triclinic Hf2SnSTe4Se in No. 1; PBEsol; density of states within about 0.4 eV of the Fermi level: 0.473 states/eV per atom